DFT results

Compound  Symmetry  System  Method  DOS within ~0.4 eV of EF [states/eV per atom]
PtNiSi2  Pmc21  neutral Pt interstitial, 32-atom cell  AM05  0.263